DFT results

Task: estimate the r²SCAN+D3(BJ) result for rhombohedral C₂CaF₆O₆S₂ (space group R3̄, No. 148).
Answer: mean electron mass 0.93 electron masses